According to DFT-r2SCAN, MgTiAu₄ (P4/mmm) has a first-neighbor distance r(Au–Au) of 2.77 Å, a shortest Ti–Au bond length of 2.79 Å and a shortest Mg–Au bond length of 2.81 Å. At the DFT-r2SCAN level, the 193Ir Mössbauer parameters of CrNi₁₄Ir (Amm2) shows an Ir isomer shift relative to Ir metal of 1.50 mm/s. At the DFT-r2SCAN level, MgMnGa₂ (P4/mmm) shows a largest on-site spin moment (sphere-integrated) of 3.80 μB. According to r2SCAN+U, K₅Np₂F₁₂ (P1̄) has a DOS at EF of 0.46 per eV per atom.